Calculated properties

crystal & symmetry & system & method & result \\
\hline
CaBe2P2 & P-3m1 & - & hybrid DFT (HSE06) & calculated bandgap 1.37 eV \\
Y5TaWO12 & P-1 & neutral tungsten vacancy, W-rich & DFT (r2SCAN) & ΔEf 0.77 eV \\
YBiO4 & I41/a & - & G0W0 from r2SCAN & calculated fundamental band gap from G₀W₀ 2.59 eV \\
NdRuSiH & P4/nmm & face: (0 0 1) & DFT (r2SCAN) & area fraction of {001} facets in the Wulff shape 17 % \\
Rb2ZnSiH6 & P63mc & - & hybrid DFT (HSE06) & calculated lowest direct bandgap 4.32 eV \\
CaC4 & Cmcm & - & DFT (r2SCAN) & enthalpy of formation 0.04 eV atom⁻¹ \\
CaCu4Sn & F-43m & - & DFT (PBEsol) & mass per unit volume 7.54 g/cm³; Fermi-level density of states 0.05 per eV per atom \\
Cu2MgTe2 & R-3m & - & optB86b-vdW & net magnetization 0.00 μ_B/atom \\
ScRu2Al & Fm-3m & - & DFT (r2SCAN) & net magnetization 0.00 μ_B/atom \\
Ti3Ni2Si3 & Cmcm & (010) slab, no spin & DFT (r2SCAN) & workfunction 3.97 eV \\
La2MnHfO6 & P21/c & - & r2SCAN+U & B0 152 GPa \\
SrPdO3 & Pnma & - & hybrid DFT (HSE06) & calculated lowest direct bandgap 3.46 eV \\
CaHfTeO6 & Pna21 & - & DFT (r2SCAN) & mean atomic volume 12.7 Å³ per atom \\
BaPdGe & P213 & (201) slab & DFT (r2SCAN) & workfunction 3.19 eV \\
BaLa2AlO4N & I4/mcm & - & DD-r2SCANH with spin-orbit coupling & calculated bandgap 3.19 eV \\
Cs4TiSiAs4 & I222 & - & hybrid DFT (HSE06) & calculated lowest direct bandgap 1.39 eV; calculated band gap with SOC 1.29 eV \\